amorphous oxide with a metal composition of In:Ga:Zn = 4:2:3, O atom (bonded to 2 In and 1 Ga at 1.81 to 2.25 Å), defect-free, quenched sample 4 / HSE06 on r²SCAN geometries (remark: such values missed their lab check; a learned potential made the glass) / quadrupole coupling C_Q of ¹⁷O 4.04 MHz
amorphous oxide with a metal composition of In:Ga:Zn = 3:1:2, O atom (neighbours Ga at 1.89 Å (which has 4 O), Zn at 1.95 Å (4 O), Ga at 1.95 Å (5 O); 2.87 Å from the defect) at an O vacancy (charge +2; the missing O was bonded to 1 In, 1 Ga and 2 Zn; nearest metals Zn at 2.6 Å, Zn at 2.9 Å, Ga at 3.1 Å, In at 3.1 Å and In at 3.4 Å) / HSE06 on r²SCAN geometries (remark: such values missed their lab check; a learned potential made the glass; includes a lasting rearrangement of the glass) / quadrupole coupling C_Q of ¹⁷O 6.38 MHz / field-gradient asymmetry η 0.41
amorphous Ga2O3 (a-Ga2O3), O atom (bonded to 3 Ga; 3.67 Å from the defect) at an O vacancy holding one H (charge -1; as H on metal; the missing O was bonded to 3 Ga; nearest metals Ga at 1.6 Å, Ga at 1.6 Å, Ga at 2.1 Å, Ga at 3.3 Å and Ga at 3.4 Å) / HSE06 on r²SCAN geometries (remark: such values missed their lab check; a learned potential made the glass; metals trap two of the electrons, and in HSE06 such forms are almost never as stable as charge +1) / quadrupole coupling C_Q of ¹⁷O 6.14 MHz
amorphous In-Ga oxide (In:Ga = 1:5), O atom (bonded to 1 In and 2 Ga at 1.83 to 2.10 Å), defect-free, quenched sample 2 / r²SCAN with semicore states (remark: such values missed their lab check; a learned potential made the glass; the sign means little, as η is near 1) / quadrupole coupling C_Q of ¹⁷O 4.32 MHz
low-density non-crystalline InGaZnO4 (mass density 5.24 g/cm³), O atom (bonded to 1 In and 3 Zn; 2.69 Å from the defect) at an O vacancy holding one H (charge +1; as H on metal; the missing O was bonded to 1 In, 1 Ga and 1 Zn; nearest metals Ga at 1.6 Å, Zn at 2.1 Å, In at 2.5 Å, Zn at 3.0 Å and In at 3.6 Å) / r²SCAN (remark: such values missed their lab check; a learned potential made the glass) / quadrupole coupling C_Q of ¹⁷O 2.73 MHz / field-gradient asymmetry η 0.53
amorphous oxide with a metal composition of In:Ga:Zn = 2:1:1, O atom (bonded to 4 In; 3.54 Å from the defect) at an O vacancy (charge 0; the missing O was bonded to 3 In and 1 Ga; nearest metals In at 1.5 Å, In at 1.9 Å, Ga at 2.4 Å, In at 2.8 Å and Zn at 3.2 Å) / LAK on r²SCAN geometries (remark: such values missed their lab check; a learned potential made the glass; includes a lasting rearrangement of the glass) / quadrupole coupling C_Q of ¹⁷O 1.97 MHz
amorphous oxide with a metal composition of In:Ga:Zn = 2:1:2, O atom (bonded to 2 In, 1 Ga and 1 Zn; 2.66 Å from the defect) at interstitial H (charge -1; as H on metal; nearest metals Ga at 1.7 Å, Ga at 1.8 Å, In at 2.7 Å, Zn at 3.0 Å and Ga at 3.3 Å) / LAK on r²SCAN geometries (remark: such values missed their lab check; a learned potential made the glass; usually not the lowest form at this charge) / quadrupole coupling C_Q of ¹⁷O -2.40 MHz
indium zinc oxide (amorphous, 1 In per 3 Zn), O atom (bonded to 1 In and 4 Zn at 1.98 to 2.45 Å), defect-free, quenched sample 2 / r²SCAN with semicore states (remark: such values missed their lab check; a learned potential made the glass) / quadrupole coupling C_Q of ¹⁷O 3.35 MHz
indium gallium oxide (amorphous, 2 In per 1 Ga), O atom (neighbours In at 2.08 Å (which has 5 O), In at 2.10 Å (6 O), In at 2.24 Å (6 O); 2.49 Å from the defect) at an O vacancy (charge 0; the missing O was bonded to 4 In; nearest metals In at 1.9 Å, In at 2.1 Å, In at 2.2 Å, In at 2.6 Å and In at 3.6 Å) / LAK on r²SCAN geometries (remark: such values missed their lab check; a learned potential made the glass; it may ionize in a larger cell) / quadrupole coupling C_Q of ¹⁷O 4.99 MHz / field-gradient asymmetry η 0.28
amorphous In2O3 (a-In2O3), O atom (bonded to 4 In; 2.95 Å from the defect) at interstitial H (charge -1; as a hydroxyl; nearest metals In at 2.7 Å, In at 2.7 Å, In at 2.8 Å, In at 3.0 Å and In at 3.1 Å) / HSE06 on r²SCAN geometries (remark: such values missed their lab check; a learned potential made the glass; it may ionize in a larger cell; metals trap two of the electrons, and in HSE06 such forms are almost never as stable as charge +1) / quadrupole coupling C_Q of ¹⁷O -2.85 MHz
amorphous oxide with a metal composition of In:Ga:Zn = 2:1:3, O atom (bonded to 2 In, 1 Ga and 1 Zn at 1.90 to 2.17 Å), defect-free, quenched sample 2 / LAK on r²SCAN geometries (remark: such values missed their lab check; a learned potential made the glass) / quadrupole coupling C_Q of ¹⁷O -1.28 MHz
indium zinc oxide (amorphous, 1 In per 5 Zn), O atom (bonded to 4 Zn; to 5 Zn without the defect; 2.62 Å from the defect) at an O vacancy holding one H (charge +1; as H on metal; the missing O was bonded to 4 Zn; nearest metals Zn at 2.0 Å, Zn at 2.1 Å, Zn at 2.2 Å, Zn at 2.6 Å and Zn at 3.6 Å) / LAK on r²SCAN geometries (remark: such values missed their lab check; a learned potential made the glass; includes a lasting rearrangement of the glass) / quadrupole coupling C_Q of ¹⁷O 3.02 MHz